r2SCAN+rVV10 predicts that tetragonal CuNbF6(1 1 2) (space group P4_2/mcm, #132) has a surface energy σ of 0.28 J m-2.

r2SCAN gives Pt5SiSb (space group P4/mmm) a bulk elastic modulus of 211 GPa.

r2SCAN predicts that orthorhombic Sr2GaN (space group Cmcm, #63) has an atomic volume of 24.5 A^3/atom.

r2SCAN gives MnFe2Co3 (space group P4/mmm) a density of 8.27 g/cc, an energy above the lowest-energy combination of other phases of 2 meV per atom, a crystal binding energy relative to isolated atoms of 4.67 eV per atom and a total density of states (TDOS) at EF of 0.14 per eV per atom.

r2SCANh gives trigonal LiCdFeF6 (space group P-31c, #163) an atomic volume of 12.0 A^3/atom.

r2SCAN+rVV10 gives orthorhombic K2Cu(CO3)2 (space group Fdd2, #43) a formation energy from the elements of -1.65 eV per atom.

AMSET (on r2SCAN's bands) predicts that orthorhombic Ba3InAs3 (space group Pnma, #62) has a μe in the photovoltaic cell of 40.5 cm2/V·s and a hole mobility μp in the solar cell of 24.0 cm2/V·s.

r2SCAN+rVV10 gives monoclinic Fe5Ge2(1 1 2) (space group C2/m, #12) a surface energy σ of 1.65 J m-2.